{"formula": "A7 P", "sg": "R-3m", "observed": "P (red): Debye temperature 325 K (0 K); P (white, I-43m): Poisson's ratio 0.335", "xc": "PET-OMAD-S (machine-learned potential)", "second-order elastic constant C44 [GPa]": 93.81, "Poisson's ratio from the Hill-averaged bulk and shear moduli": 0.105, "longitudinal acoustic velocity (polycrystalline average) [km s⁻¹]": 7.071, "transverse acoustic velocity v_T in polycrystalline form [km s⁻¹]": 4.698, "Debye temperature derived from elastic moduli [K]": 621.2}
{"formula": "ScPtSn", "sg": "F-43m", "xc": "DFT (PBEsol)", "second-order elastic constant C44 [GPa]": 40.92, "Poisson's ratio from the Hill-averaged bulk and shear moduli": 0.342, "longitudinal acoustic velocity (polycrystalline average) [km s⁻¹]": 4.340, "transverse acoustic velocity v_T in polycrystalline form [km s⁻¹]": 2.127, "Debye temperature derived from elastic moduli [K]": 256.8}
{"formula": "trigonal Ga4B2As3Sb3", "sg": "P3m1", "xc": "N12", "second-order elastic constant C44 [GPa]": 38.51, "Poisson's ratio from the Hill-averaged bulk and shear moduli": 0.244, "calculated Vickers hardness (empirical relation) [GPa]": 6.120, "longitudinal acoustic velocity (polycrystalline average) [km s⁻¹]": 4.656, "transverse acoustic velocity v_T in polycrystalline form [km s⁻¹]": 2.709, "Debye temperature derived from elastic moduli [K]": 317.8}
{"formula": "tetragonal GaHg2AgTe4", "sg": "I-42m", "xc": "BEEF-vdW", "second-order elastic constant C44 [GPa]": 17.46, "Poisson's ratio from the Hill-averaged bulk and shear moduli": 0.331, "longitudinal acoustic velocity (polycrystalline average) [km s⁻¹]": 2.756, "transverse acoustic velocity v_T in polycrystalline form [km s⁻¹]": 1.386, "Debye temperature derived from elastic moduli [K]": 141.0}
{"formula": "tetragonal Cu2SrTe2", "sg": "I4/mmm", "xc": "PET-MAD-S 1.6+D3(BJ) (machine-learned potential)", "remark": "doubtful: the cell is unstable against strain in DFT", "second-order elastic constant C44 [GPa]": 5.38, "Poisson's ratio from the Hill-averaged bulk and shear moduli": 0.375}
{"formula": "tetragonal Rh2Ru4WTa", "sg": "P4/mmm", "xc": "PET-OMat-S (machine-learned potential)", "second-order elastic constant C44 [GPa]": 196.1, "Poisson's ratio from the Hill-averaged bulk and shear moduli": 0.283, "longitudinal acoustic velocity (polycrystalline average) [km s⁻¹]": 5.729, "transverse acoustic velocity v_T in polycrystalline form [km s⁻¹]": 3.152, "Debye temperature derived from elastic moduli [K]": 428.3}
{"formula": "Sc4In2O", "sg": "I4/mmm", "xc": "MACE-MPA-0 (machine-learned potential)", "second-order elastic constant C44 [GPa]": 7.08, "Poisson's ratio from the Hill-averaged bulk and shear moduli": 0.343, "longitudinal acoustic velocity (polycrystalline average) [km s⁻¹]": 4.399, "transverse acoustic velocity v_T in polycrystalline form [km s⁻¹]": 2.153, "Debye temperature derived from elastic moduli [K]": 263.3}
{"formula": "tetragonal VTiCN", "sg": "P4mm", "xc": "MACE-MPA-0 (machine-learned potential)", "second-order elastic constant C44 [GPa]": 137.3, "Poisson's ratio from the Hill-averaged bulk and shear moduli": 0.245, "longitudinal acoustic velocity (polycrystalline average) [km s⁻¹]": 9.373, "transverse acoustic velocity v_T in polycrystalline form [km s⁻¹]": 5.450, "Debye temperature derived from elastic moduli [K]": 853.5}
{"formula": "tetragonal Zn4CsP2As", "sg": "P4/mmm", "xc": "MACE-MPA-0+D3(BJ) (machine-learned potential)", "second-order elastic constant C44 [GPa]": 18.53, "Poisson's ratio from the Hill-averaged bulk and shear moduli": 0.281, "longitudinal acoustic velocity (polycrystalline average) [km s⁻¹]": 3.564, "transverse acoustic velocity v_T in polycrystalline form [km s⁻¹]": 1.966, "Debye temperature derived from elastic moduli [K]": 234.2}
{"formula": "tetragonal LaSi2Al2", "sg": "I4/mmm", "xc": "PET-MAD-S 1.6 (machine-learned potential)", "second-order elastic constant C44 [GPa]": 12.09, "Poisson's ratio from the Hill-averaged bulk and shear moduli": 0.406, "longitudinal acoustic velocity (polycrystalline average) [km s⁻¹]": 5.003, "transverse acoustic velocity v_T in polycrystalline form [km s⁻¹]": 1.986, "Debye temperature derived from elastic moduli [K]": 251.0}
{"formula": "HgMg3S4", "sg": "P-4m2", "xc": "PET-OMAD-S (machine-learned potential)", "second-order elastic constant C44 [GPa]": 25.00, "Poisson's ratio from the Hill-averaged bulk and shear moduli": 0.366, "longitudinal acoustic velocity (polycrystalline average) [km s⁻¹]": 4.678, "transverse acoustic velocity v_T in polycrystalline form [km s⁻¹]": 2.152, "Debye temperature derived from elastic moduli [K]": 253.2}
{"formula": "trigonal Al2Cu3ScO6", "sg": "P-3m1", "xc": "PET-MAD-S 1.6 (machine-learned potential)", "second-order elastic constant C44 [GPa]": 36.61, "Poisson's ratio from the Hill-averaged bulk and shear moduli": 0.313, "longitudinal acoustic velocity (polycrystalline average) [km s⁻¹]": 7.326, "transverse acoustic velocity v_T in polycrystalline form [km s⁻¹]": 3.824, "Debye temperature derived from elastic moduli [K]": 575.2}